Calculated properties

We ran r²SCAN+rVV10 on a top Mg atom (originally bonded to 5 O) carrying 1 CH3COO (the surface has 1 H on its O atoms) on bare MgO(100) (1.41 nm² cell) and found that its Bader charge of the Mg atom is 1.75 e, its total Bader charge of the ligands is -0.89 e, its outward displacement of the Mg atom is 0.18 Å, its length of the Mg atom's shortest bond to the surface is 2.03 Å and its number of the Mg atom's remaining bonds to the surface is 5. We ran a collision-limit estimate on ωB97M-V//PBE0-D3(BJ) on the gas-phase reaction SiH3(NH2) → SiH2(NH2) + H (remark: not checked against measurements) and found that its log10 of an upper bound on the high-pressure rate constant in s⁻¹ (200 °C) is -25.4, its log10 of an upper bound on the high-pressure rate constant in s⁻¹ (300 °C) is -18.1 and its log10 of an upper bound on the high-pressure rate constant in s⁻¹ (400 °C) is -12.9. We ran PBE0-D3(BJ)/SMD//B3LYP-D4 on the aqueous SiH₂(OH)-Ge(GeH₃)₃ + F⁻ reaction (Si–Ge cleavage, SiGe cluster model) (3 further explicit waters, etchant at 1 mol/L, associative path) (remark: this method missed its lab check; the change with temperature is unreliable; ωB97M-V's barriers for Ge and SiGe are far above those from measured etch rates) and found that its log10 of the Eyring rate per bond in s⁻¹ (80 °C, 1 mol/L of etchant) is 3.5. We ran RPBE + Boltzmann transport with electron-phonon scattering on L12 Ru₃Nb in Pm3̄m (remark: the same calculation in r2SCAN missed its lab check) and found that its phonon-limited resistivity at 295 K is 13.9 μΩ cm and its electron mean free path at 295 K, as ρλ over the phonon-limited resistivity is 3.56 nm. We ran B2GP-PLYP-D3(BJ)//ωB97X-D3(BJ) on the gas-phase dissociative ionization e⁻ + ZrH(NHMe)3 → ZrH(NHMe)2⁺ + NHMe + 2 e⁻ (remark: not checked against measurements) and found that its thermochemical threshold energy at 0 K is 10.02 eV. When Ti on Hf's site in a stack of amorphous HfO2 and amorphous SiO2 between TiN(001) electrodes with 1.7 more O per nm² (2.1 Å from the electrode's outer plane at interface 1 (with the amorphous HfO2), at a site bonded to 1 N + 6 O, 8.6×10¹³ per cm²) is calculated with LAK (remark: one site in one model; includes a wider rearrangement of the stack; not checked against measurements), the formation energy at the electrode's Fermi level (against hcp Ti and hcp Hf) is 0.26 eV. We ran r²SCAN+rVV10 on wurtzite ZnO with Na on 8.33% of the cation sites and In on 8.33% of the cation sites (stress-free, one quasi-random Zn40Na4In4O48 cell) (remark: not checked against measurements) and found that its lattice constant a is 3.288 Å and its lattice constant c is 5.221 Å. When Rh in place of one Ru atom 4.3 Å below the Al-terminated RuAl(100) surface is calculated with RPBE on rescaled rev-vdW-DF2 geometries (remark: the same calculation in rev-vdW-DF2 missed its lab check on pure metals), the substitution energy (Rh taken from solid Rh, Ru returned to solid Ru) is -1.01 eV. We ran r2SCAN on Si replacing Mo at the peak of the γ-surface path for a 1/2[11̄1] displacement on (110) in Mo in Im3̄m and found that its Bader charge of Si (on the site nearest the fault plane) is -0.58 e, its distance from Si to its nearest atom (on the site nearest the fault plane) is 2.652 Å, its Bader charge of Si (far from the fault) is -0.56 e, its distance from Si to its nearest atom (far from the fault) is 2.733 Å and its relaxation volume (far from the fault) is -3.4 Å³. When an O atom (of a hydroxyl; neighbours Ga at 2.04 Å (which has 5 O), Zn at 2.12 Å (4 O), Zn at 2.16 Å (4 O); H at 0.969 Å; 0.97 Å from the defect) at interstitial H (charge -1; as a hydroxyl; nearest metals Ga at 2.3 Å, Zn at 2.4 Å, Zn at 2.5 Å, Zn at 2.5 Å and In at 3.1 Å) in amorphous In-Ga-Zn-O (In:Ga:Zn = 1:1:2) is calculated with r2SCAN (remark: such values missed their lab check; a learned potential made the glass; it may ionize in a larger cell; metals trap two of the electrons, and in HSE06 such forms are almost never as stable as charge +1), the quadrupole coupling C_Q of ¹⁷O is -5.87 MHz and the field-gradient asymmetry η is 0.25. We ran transition-state theory on r²SCAN+rVV10 on tricarbonyl(cycloheptatriene)molybdenum adsorbed on beta-Si₃N₄ (0001) with 6.0 OH and 6.0 NH groups per nm² (1.50 nm² cell) (remark: not checked against measurements; the slab has a lower form) and found that its Arrhenius activation energy of molecular desorption (250 °C) is 0.71 eV, its log10 of the prefactor of molecular desorption in s⁻¹ (250 °C) is 18.1, its log10 of the rate constant of molecular desorption in s⁻¹ (150 °C) is 9.6, its log10 of the rate constant of molecular desorption in s⁻¹ (250 °C) is 11.2, its log10 of the rate constant of molecular desorption in s⁻¹ (350 °C) is 12.3 and its log10 of the rate constant of molecular desorption in s⁻¹ (450 °C) is 13.1. We ran r2SCAN on an O atom (bonded to 1 Ga and 3 Zn; 3.69 Å from the defect) at interstitial H (charge +1; as a hydroxyl; nearest metals Zn at 2.2 Å, Ga at 2.4 Å, In at 2.7 Å, Ga at 2.8 Å and In at 2.9 Å) in a-InGaZnO₄ (remark: not checked against measurements; a learned potential made the glass; without the cell's charged background, about 0.2 eV higher per unit of positive charge; with the core hole its sign may differ) and found that its initial-state O 1s binding-energy shift (relative to its element's mean in the defect-free film) is 0.78 eV and its initial-state O 1s binding-energy shift (relative to the same atom without the defect) is 0.18 eV. When the reaction Sc (adatom) + Al (top layer) → Sc (top layer) + Al (adatom) (an adatom's exchange into the top layer) on clean AlN(101̄0) surface (1.23 nm² cell) is calculated with r²SCAN+rVV10 (remark: not checked against measurements), the activation barrier is 1.73 eV and the reverse barrier is 2.02 eV. We ran r2SCAN on the recoil ejection of F from the surface of fluorinated monoclinic ZrO2(001), with 7.5 bridging F per nm² (kick along the outward normal to the F atom, which has 2 F-Zr bonds to the surface and is outermost, 1.07 nm² cell at 0 K) (remark: not checked against measurements) and found that its frozen-atom removal energy (to take neutral F far away with every atom frozen) is 7.03 eV. We ran HSE06 on r²SCAN geometries on an In atom (bonded to 5 O; 3.99 Å from the defect) at an O vacancy holding one H (charge -1; as H on metal; the missing O was bonded to 3 In and 1 Zn; nearest metals In at 2.0 Å, In at 2.1 Å, Zn at 2.3 Å, In at 2.5 Å and Zn at 3.3 Å) in amorphous In-Ga-Zn-O (In:Ga:Zn = 2:1:1) (remark: such values missed their lab check, which had only other elements; a learned potential made the glass; it may ionize in a larger cell; metals trap two of the electrons, and in HSE06 such forms are almost never as stable as charge +1; includes a lasting rearrangement of the glass) and found that its quadrupole coupling C_Q of ¹¹⁵In is 212 MHz. We ran CCSD(T)//ωB97X-D3(BJ) on the gas-phase dissociative ionization e⁻ + GeH2(thf) → GeH(thf) + H⁺ + 2 e⁻ (thf: tetrahydrofuran) (remark: not checked against measurements) and found that its thermochemical threshold energy at 0 K is 16.63 eV.